Q: What does DFT (PBEsol) give for V substituting for Si in C40 CrSi2 (P6222) (1 in 18) (remark: doubtful)?
A: The net spin moment of the cell is 0.437 μB and the largest spin moment on one atom is 0.234 μB.

Q: What does mTASK give for As substituting for S (site 1 of 3) in monoclinic Ga2S3 (Cc) (1 in 24)?
A: The net spin moment of the cell is 1 μB and the largest spin moment on one atom is 0.437 μB.

Q: What does HSE06 hybrid DFT give for Ga on the Cd site (site 2 of 2) in ZnHgCdTe3 (P3m1, #156) (1 out of 8) (remark: doubtful)?
A: The net spin moment of the cell is 0.000 μB and the largest spin moment on one atom is 0.000 μB.

Q: What does r2SCAN+D3(BJ)-ATM give for a neutral O vacancy defect (site 7 of 8) in ζ-V2O5 (supercell size: 42 atoms)?
A: The net spin moment of the cell is 2 μB and the largest spin moment on one atom is 0.606 μB.

Q: What does r2SCAN meta-GGA give for Ir on the Bi site (site 2 of 2) in rhombohedral BiBaO3 (1 out of 8)?
A: The net spin moment of the cell is 2 μB and the largest spin moment on one atom is 1.032 μB.

Task: estimate the optB88-vdW result for Ca on the Zr site in ZrBaO3 (I4/mcm, #140) (1 out of 8) (remark: doubtful: the moment doesn't fit the electron count, so bands are partly filled on this k-mesh).
Answer: net spin moment of the cell 1.533 μB and largest spin moment on one atom 0.174 μB

Task: estimate the r2SCAN meta-GGA result for W on the Mn site in a sheet of Mn2MgO8 (1 out of 6).
Answer: net spin moment of the cell 1 μB

Task: estimate the mTASK result for As on the S site (site 1 of 5) in Zn6HgS5Se2 (Cm, #8) (1 out of 15) (remark: doubtful).
Answer: net spin moment of the cell 0.346 μB and largest spin moment on one atom 0.088 μB